Computed values

Formula & Space group & Method & Result \\
\hline
BaSr2Cu3P3 & P-62m & r2SCAN+rVV10 & E_f -0.9 eV atom⁻¹ \\
Rb3GaP2 & #71 & r²SCAN & E_f -0.5 eV atom⁻¹ \\
orthorhombic CuGeO3 & - & r²SCAN & maximum magnetic moment on an individual atom 0.69 μB; μ_0M_s 0.00 T; energetic preference for ferromagnetism over the lowest-lying alternative ordering -26 meV per magnetic atom \\
IrCuAu2Be2 & #123 & r²SCAN & shear modulus μ 64 GPa; Young modulus 172 GPa \\